orthorhombic B10RuTh2 (Pbam) / r²SCAN / thorium 6d density of states at the Fermi energy per eV per thorium atom: 0.30 / thorium 5f density of states at the Fermi energy per eV per thorium atom: 0.25 / ruthenium 4d density of states at the Fermi energy per eV per ruthenium atom: 0.46 / boron 2p density of states at the Fermi energy per eV per boron atom: 0.084
orthorhombic GaMg6Pt2 (Immm) / r²SCAN / platinum 5d density of states at the Fermi energy per eV per platinum atom: 0.18 / gallium 4s density of states at the Fermi energy per eV per gallium atom: 0.081 / gallium 4p density of states at the Fermi energy per eV per gallium atom: 0.68